DFT results

TlGa3O6 [Cm], (20-1) surface | r2SCAN | γ_surf 0.8 J/m²
Hf4CdGaC2 (0001) [P-6m2] | PBEsol | γ_surf 1.6 J/m²
VMo2 (10-12) [P-3m1] | r2SCAN | γ_surf 3.2 J/m²
Rb2PrSbSe4 (101) [P2_1/m] | r²SCAN+rVV10 | γ_surf 0.3 J/m²
ErHgSn (10-11) [P6_3mc] | r2SCAN | γ_surf 0.6 J/m²
Cs2Rb4Mn2O5 [P42/mnm], (211) surface | r²SCAN+U | γ_surf 0.3 J/m²
ScAg3 (100) [I4/mmm] | r2SCAN | γ_surf 1.2 J/m²
ZnMoO4 (112) [I-4] | r2SCAN | γ_surf 0.3 J/m²
W2ReC3 [R32], (12-32) surface | r2SCAN | γ_surf 4.0 J/m²
Pd2AgAu2 (100) [Cmmm] | r2SCAN | γ_surf 1.3 J/m²
KTh2Si6N11 (111) [P4bm] | r2SCAN | γ_surf 1.6 J/m²
PbLa2O5 [Pnma], (110) surface | r2SCAN | γ_surf 0.8 J/m²
YBeSi (10-14) [P6_3/mmc] | PBEsol | γ_surf 1.6 J/m²
Se2S (111) [C2] | r²SCAN+rVV10 | γ_surf 0.3 J/m²
InGa2Al2Sb5 (20-1) [C2] | r2SCAN | γ_surf 0.6 J/m²
TiSnCl6 (10-11) [R-3] | r²SCAN+rVV10 | γ_surf 0.2 J/m²